At the RPBE level, hafnium diffusion along the Σ11 (113)[1-10] symmetric tilt grain boundary in face-centered cubic copper (remark: the same calculation in r2SCAN missed its lab check) shows a diffusion barrier of the Hf_CuV_Cu pair along [1-10] of 1.01 eV and a diffusion barrier of the Hf_CuV_Cu pair along [33-2] of 1.21 eV.